Compound; Space group; Case; Functional; Average volume per atom [Å³ per atom]
Pb5SrTe6; C2/m; pressurized to 1.5 GPa; PBEsol; 32.9